DFT results

HSE06 run on monoclinic zirconium dioxide, N_O–Si_Zr pair, charge 0, spin 1/2, on the O site with 4 Zr at a mean 2.21 Å, about C1 symmetry, nucleus: Zr with 6 O at 2.00 to 2.27 Å and 1 N at 2.86 Å, 2.86 Å from the atom with the most spin (remark: this charge is never the stable one; the isotropic part is numerically unsure by about 3 MHz; the isotropic part lacks core polarization) finished: smallest-magnitude principal value of the ⁹¹Zr hyperfine tensor = 0.72 MHz, intermediate-magnitude principal value of the ⁹¹Zr hyperfine tensor = 0.81 MHz, A(⁹¹Zr) principal value (largest in magnitude) = -3.34 MHz